Calculated properties

compound & symmetry & theory & result \\
\hline
C$_{38}$H$_{30}$Cl$_2$O$_2$P$_2$Ru & P-1, #2 & r²SCAN+rVV10 & m*$_h$ (∥ [111]) 16 m_e \\
HfAuAl & P-62m & r2SCAN & ε′(633 nm) 5.9; ε″(633 nm) 22 \\
Mg$_2$SnSiP$_4$ & I-4, #82 & r2SCAN & m$_e$* 0.58 m_e \\
KIn(C$_2$O$_4$)$_2$·4H$_2$O & I4$_1$/a, #88 & r²SCAN+rVV10 & convex hull distance ΔE$_{hull}$ 38 meV atom⁻¹; cohesive energy E$_c$ 4.66 eV/atom; mass density 2.51 g/cm³ \\
CaMgPd$_6$ & P4/mmm, #123 & r2SCAN & ε′(633 nm) -2.7; ε″(633 nm) 16 \\
BiInSnO$_6$ & P4$_2$nm, #102 & r²SCAN with spin–orbit coupling & spin-orbit-induced spin splitting in the valence band 0.00 meV; spin-orbit-induced spin splitting in the conduction band 0.00 meV \\
CoAs2 & Pnnm & r2SCAN & magnitude of e²qQ/h at the As site 113 MHz; highest pure quadrupole resonance frequency of arsenic 57.1 MHz \\
BaNi2V2O8 & R-3 & r²SCAN+U & effective mass of conduction electrons within the a–b plane 4.3 m_e; c-axis electron effective mass 36 m_e \\
Ba$_3$CaLa$_2$Cu$_6$O$_{13}$ & Cm, #8 & r²SCAN+U & average Bader charge of Ba 1.55 e; average Bader charge of Ca 1.59 e; average Bader charge of La 2.12 e; average Bader charge of Cu 1.02 e; average Bader charge of O -1.28 e \\
ScNpMoO$_6$ & P4$_2$nm, #102 & r²SCAN shifted to the HSE06 gap & ordinary refractive index at 589 nm 3.34; index of refraction along c at a wavelength of 589 nm 3.48 \\
Ba$_4$Sb$_3$ & I-43d, #220 & r²SCAN+rVV10 & C$_{11}$ 60.4 GPa; C$_{12}$ 15.7 GPa; C$_{44}$ 12.1 GPa \\
CsPaH$_2$F$_8$ & P-3, #147 & r2SCAN & d$_{NN}$(H–F) 0.94 Å; d$_{NN}$(Pa–F) 2.11 Å; d$_{NN}$(Cs–F) 3.11 Å \\